Simulation summary

Crystal & Space group & Case & Theory & Lowest Γ-point phonon frequency excluding acoustic modes (imaginary reported as negative) [cm-1] \\
\hline
monoclinic RbKS$_{5}$ & No. 8 & under 4.5 GPa pressure & DFT (PBEsol) & 57.04 \\